Simulation summary

Calculations on Hf5ZrRh4Cu2 in I4/mmm with DFT (PBEsol) yield a ΔE_f of -0.59 eV/atom.
With DFT-LDA, we obtain for Cd4MgS5 in I-4m2, tetragonal an average volume per atom of 23.5 Å³/atom.
With r2SCAN meta-GGA, we obtain for tribarium tungstate in C2/m, monoclinic a unit-cell parameter a of 10.53 Å, a unit-cell parameter b of 6.110 Å, a c lattice constant of 6.317 Å, a density of 6.779 g/cm3, an average nearest-neighbour interatomic distance of 2.149 Å and a lattice angle β of the conventional cell of 123.5 deg.
Calculations on Ga2Pt2ScSr in P-3m1, trigonal with DFT (PBEsol) yield an average volume per atom of 20.2 Å³/atom.
Calculations on AgRbBr2 in R-3m, rhombohedral with DFT (PBEsol) yield a total (electronic + ionic) dielectric constant of 8.4.
Calculations on Hg2MgTeSSe in P2_1, monoclinic with DFT (PBEsol) yield an average distance from the Mg site to its 4 nearest neighbors of 2.598 Å.
Calculations on RuW5N6 in P-6m2, hexagonal with DFT (PBEsol) yield a ΔE_f of -0.17 eV/atom.
Calculations on TaNbCr4 in I-4m2 with r2SCAN meta-GGA yield an average volume per atom of 13.7 Å³/atom.
Calculations on RbNa2PS4 in I-42m, tetragonal with DFT (PBEsol) yield a Debye temperature Θ_D from the average sound velocity of 229.2 K.
With PET-OMat-S (machine-learned potential), we obtain for calcite-type magnesium carbonate (-1.5% equibiaxial strain in (0001)) an energy difference ΔE with respect to the unstrained lattice of 4.034 meV atom⁻¹ and an avg. in-plane stress (+ = tension) of -4.397 GPa.
Calculations on Hg2Cd2SeS2Te in Pm, monoclinic (+2% strain along the [010] axis, no transverse cell relaxation) with r2SCAN meta-GGA yield an average nearest-neighbour interatomic distance of 2.627 Å, a shortest bond length from Te to its first coordination sphere of 2.803 Å and a maximum distance from Te to its first-shell neighbors of 2.856 Å.
Calculations on SrBa2Cl6 in P-62m, hexagonal with r2SCAN+D3(BJ)-ATM yield an average electron effective mass of 0.59 m_e.